monoclinic La4IrPtI2 (space group P2/m, No. 10) by r2SCAN+rVV10 => wavelength at the reflectance minimum 480 nm, dip reflectance 24 %
rhombohedral La8Sb3Te4S (space group R-3m, No. 166) by r2SCAN+rVV10 => bare plasma frequency ωpl 2.92 eV, vF,rms 4.64 ×10⁵ m/s, ρλ 28.6 ×10⁻¹⁶ Ω m², minimum plasma energy ħω_p 2.80 eV, max. plasma freq. 2.97 eV, ρλ product along the best axis 27.6 ×10⁻¹⁶ Ω m²
ZnAu2Cl8 (space group C2/c) by r2SCAN+rVV10 => formation energy per atom -0.7 eV atom⁻¹
orthorhombic ZrFe5Ga7 (space group Imm2, No. 44) by DFT-r2SCAN => NN Fe–Ga separation 2.47 Å, nearest-neighbour spacing d(Fe–Fe) 2.49 Å, NN Zr–Ga separation 2.80 Å
Fe5Ni6Zn (space group Immm) by DFT-r2SCAN => resistivity × MFP, worst axis 12.5 ×10⁻¹⁶ Ω m², spin polarization of the current 77 %
orthorhombic Nb3SiC (space group Cmcm, No. 63) by DFT-r2SCAN => occupation n_4d per Nb atom 4.2, Nb 4d-band center vs. EF (occupied states) -3.01 eV, occupation n_3p per Si atom 2.8, Si 3p-band center vs. EF (occupied states) -3.70 eV, occupation n_2p per C atom 3.2, C 2p-band center vs. EF (occupied states) -4.40 eV
Mg6PdBi2 (space group P-62m) by DFT-r2SCAN => electronic density of states at the Fermi level N(EF) 0.44 per eV per atom
monoclinic C6H6ClNO2 (space group P2_1/c, No. 14) by r2SCAN+rVV10 => formation energy per atom -0.2 eV atom⁻¹
trigonal BaV2O6 (space group P-31m, No. 162) by r2SCAN+SOC => SOC-induced valence-band spin splitting 0.00 meV, spin-splitting parameter α of the valence band 0.00 eV Å, conduction-band spin splitting Δc 0.00 meV, linear spin-splitting coefficient of the conduction band 0.00 eV Å
tetragonal Ni5GeSb (space group P4/mmm, No. 123) by DFT-r2SCAN => Fermi-level DOS projected onto Ni 3d orbitals (per eV per Ni atom) 0.49, Fermi-level DOS projected onto Ge 4s orbitals (per eV per Ge atom) 0.050, Fermi-level DOS projected onto Ge 4p orbitals (per eV per Ge atom) 0.12, Fermi-level DOS projected onto Sb 5s orbitals (per eV per Sb atom) 0.024, Fermi-level DOS projected onto Sb 5p orbitals (per eV per Sb atom) 0.47
rhombohedral Y2MoRu3 (space group R-3m, No. 166) by DFT-r2SCAN => Im ε_inter at ħω = 3 eV 19, Im ε_inter at ħω = 5 eV 8.8
tetragonal Mg2WPt9 (space group P4/mmm, No. 123) by DFT-r2SCAN => volume 15 Å^3/atom
InGaThCl6 (space group P-31c) by DFT-HSE06 => calculated direct band gap 4.42 eV, calculated band gap with SOC 4.20 eV, calculated smallest same-k valence-to-conduction gap with SOC 4.35 eV
AmVSiO5 (space group P-1) by r2SCAN+U => magnetic moment per atom 0.0 μ_B/atom
K3LiCu2F9 (space group P-3m1) by DFT-r2SCAN => formation energy per atom -2.5 eV atom⁻¹
tetragonal Ca4Sb2N (space group I4/mmm, No. 139) by r2SCAN+rVV10 => Im ε_inter at ħω = 0.5 eV 20, Im ε_inter at ħω = 0.75 eV 9.6, Im ε_inter at ħω = 1 eV 13, Im ε_inter at ħω = 1.25 eV 3.7, Im ε_inter at ħω = 1.5 eV 2.1, Im ε_inter at ħω = 2 eV 0.14
monoclinic Rb2Au2PaTe4 (space group C2/m, No. 12) by r2SCAN+rVV10 => me* (DOS) 11 m₀, effective density of states at the conduction band edge at 300 K 9.7e+20 cm⁻³, ΔE to next CB (same spin) 0.11 eV, hole mass 7.0 m₀, density-of-states mass md* for holes 7.1 m₀, Nv at 300 K 4.8e+20 cm⁻³
K8Bi2Po (space group Immm) by r2SCAN+rVV10 => mean K Bader volume 26.3 Å³, mean Bi Bader volume 79.8 Å³, mean Po Bader volume 78.8 Å³
orthorhombic CeAgPa2O8 (space group F222, No. 22) by DFT-r2SCAN => occupation n_6d per Pa atom 1.5, occupied Pa 6d band center relative to the valence band maximum -4.19 eV, occupation n_5f per Pa atom 1.4, occupied Pa 5f band center relative to the valence band maximum -2.59 eV, occupation n_2p per O atom 4.6, occupied O 2p band center relative to the valence band maximum -2.94 eV
cubic PbMg6O8 (space group Fm-3m, No. 225) by DFT-r2SCAN => NN Pb–O separation 2.13 Å, NN Mg–O separation 2.15 Å
orthorhombic Ca8Cu3In4N5 (space group Immm, No. 71) by DFT-r2SCAN => volume 20 Å^3/atom
hexagonal Mg6IrGa2 (space group P-62m, No. 189) by DFT-r2SCAN => mean Mg Bader volume 7.1 Å³, mean Ir Bader volume 46.2 Å³, mean Ga Bader volume 39.9 Å³
monoclinic CuF2 (space group C2/m, No. 12) by r2SCAN shifted to the HSE06 gap => RI at 589 nm (7° from the c axis) 1.67, refractive index along the b axis at 589 nm 1.67, index of refraction at 589 nm approximately perpendicular to the bc-plane 1.70
V2AuSn (space group I4/mmm) by DFT-r2SCAN => maximum local spin magnetic moment μ_spin within a sphere 2.09 μ_B
tetragonal TiV4Mo5 (space group P4/mmm, No. 123) by DFT-r2SCAN => Re εr at 633 nm wavelength -1.2, optical dielectric constant (imaginary part, 633 nm) 28
monoclinic MnAlTe4 (space group P2/m, No. 10) by r2SCAN+rVV10 => Te 5p-band center vs. EF (occupied states) -2.54 eV
rhombohedral K7US6 (space group R3, No. 146) by r2SCAN+rVV10 => formation energy per atom -1.4 eV atom⁻¹
tetragonal ThRhGeH (space group P4/nmm, No. 129) by DFT-r2SCAN => formation energy per atom -0.9 eV atom⁻¹
rhombohedral Sc2NiOs3 (space group R-3m, No. 166) by DFT-r2SCAN => Im ε_inter at ħω = 3 eV 19, Im ε_inter at ħω = 5 eV 8.7
La6TeBr8 (space group R-3) by r2SCAN+rVV10 => wavelength at the reflectance minimum 530 nm, dip reflectance 35 %
hexagonal Ti5Co3 (space group P6_3/mcm, No. 193) by DFT-r2SCAN => volume 14 Å^3/atom
tetragonal EuGdH4 (space group P4/mmm, No. 123) by DFT-r2SCAN => EFG Vzz (Eu) -3.70 ×10²¹ V/m², quadrupole asymmetry parameter for europium 0.00, magnitude of the Eu quadrupole coupling constant 80.9 MHz, highest pure quadrupole resonance frequency of europium 24.3 MHz, EFG Vzz (Gd) 2.63 ×10²¹ V/m², quadrupole asymmetry parameter for gadolinium 0.00